Simulation summary

RPBE on rescaled r2SCAN geometries predicts that a freestanding 0.43-nm-diameter nanowire oriented along the [0001] direction of Al3 Cu2 (P-3m1, No. 164) (5-atom Al3Cu2 repeat unit, axial transport at 300 K) (remark: not checked against measurements) has a ballistic conductance of 1.97 G₀, a ballistic conductance per cross-sectional area of 1.01 ×10¹⁵ S/m², a ratio to the bulk's ballistic conductance per area of 1.64 and a ratio to the bulk's conductivity (at the same constant relaxation time) of 0.866.
binary-encounter-Bethe (BEB) theory on G0W0 levels//ωB97X-D3(BJ) predicts that gaseous SiH(NHtBu) (name: (tert-butylamido)hydridosilicon) (remark: not checked against measurements) has an electron-impact ionization rate coefficient (Maxwellian electrons, kT = 2 eV) of 6.9e-16 m³/s, an electron-impact ionization rate coefficient (Maxwellian electrons, kT = 3 eV) of 4.8e-15 m³/s, an electron-impact ionization rate coefficient (Maxwellian electrons, kT = 5 eV) of 2.8e-14 m³/s and an electron-impact ionization rate coefficient (Maxwellian electrons, kT = 10 eV) of 1.4e-13 m³/s.
r2SCAN+rVV10 gives the band of the O-H stretch of hydrogen-bonded OH bonded to Si (the lower in wavenumber of 2 such; one mode per cell) at the reacting site after the step O-HfCl3* + glycol → O-HfCl2(OCH2CH2OH)* + HCl (earlier: HfCl4 binds at O-H and loses Cl as HCl) on α-cristobalite SiO2(101) with a single-silanol density of 4.9 nm⁻² (supercell cross-section 1.6 nm²) (remark: such values missed their lab check in r2SCAN+rVV10; the product may have lower forms) a harmonic wavenumber of 3261 cm-1 and a harmonic wavenumber with D in place of H of 2379 cm-1.
HSE06 predicts that Ge at the Zr position neighboring Ge at the Zr position in baddeleyite (zirconium dioxide) (charge +1, spin 1/2, about Ci symmetry, nucleus: Zr with 7 O at 2.05 to 2.30 Å, 4.52 Å from the atom with the most spin, mean of 2 alike) (remark: the isotropic part lacks core polarization) has an axial ⁹¹Zr hyperfine coupling b (A∥ = a + 2b) of -0.15 MHz.
harmonic transition-state theory on optB88-vdW//rev-vdW-DF2 gives MoCl5* → MoCl4* + Cl* on Si-terminated tetragonal MoSi2(112) with 6.5 Cl/nm² preadsorbed (cell cross-section 1.24 nm^2) (remark: the same calculation in rev-vdW-DF2 missed its lab check on clean surfaces' barriers; the surface itself rearranges; the layer rearranges into a higher form than its reference, and a lower one may exist; an adsorbed state may be short-lived; the barrier may be far too high, as the path may not begin at the reactant's lowest pose; the saddle has no imaginary mode on a rigid slab; may include a further rebuilding of the surface; the saddle is mainly another motion than the bond's breaking; may be too fast, as any rise to the separated fragments isn't counted; further bonds break past the saddle) a log10 of the forward rate constant in s⁻¹ (200 °C) of -9.7, a log10 of the forward rate constant in s⁻¹ (300 °C) of -6.3 and a log10 of the forward rate constant in s⁻¹ (400 °C) of -3.9.
rev-vdW-DF2 gives Al(C2H5)3 at Al-terminated ZrAl3(110) (D0₂₃ phase) (remark: some starts fell apart, so it may be short-lived) a zero-point energy change on adsorption of 0.01 eV, a net Bader charge on the adsorbate of -1.04 e, a work function change on adsorption (one adsorbate per 1.47 nm²) of -0.30 eV and a highest harmonic wavenumber of the adsorbate of 2993 cm-1.
LDA on r2SCAN+rVV10 geometries gives (001)-oriented polar orthorhombic HfO2 (space group Pca2_1) between short-circuited (110)-oriented molybdenum electrodes (8 cation planes thick, bcc Mo strained to fit the film, abrupt single-domain model, polarization counted from cubic fluorite, with 1/2 O removed and 1/2 N added for each outermost cation at its top interface, polarized away from the top interface) (remark: the same calculation in HSE06 missed its lab check) an electron barrier (interface that the polarization points away from) of 1.73 eV, an electron barrier (interface that the polarization points toward) of 2.00 eV, a hole barrier (interface that the polarization points away from) of 2.58 eV and a hole barrier (interface that the polarization points toward) of 2.31 eV.
PBEsol ΔSCF on r2SCAN+rVV10 geometries predicts that a C atom (in a molecule with no bond to the surface; bonded to 3 H and N; one of 6 alike) of intact adsorbed ZrCp(NMe2)3 on (0001)-oriented α-Al2O3 with its surface hydroxylated to 15.3 bridging OH per nm² (adsorbed at a surface density of 0.73 × 10¹⁴ per cm²) (remark: its lab check passed, but had no case like this) has a core-level C 1s binding energy (from the vacuum level of the adsorbate-free surface, calibrated to one measured line) of 289.55 eV.